DFT results

When AgNCO (P21/m) is calculated with rVV10, the mean nearest-neighbor distance dNN(O) is 1.198 Å.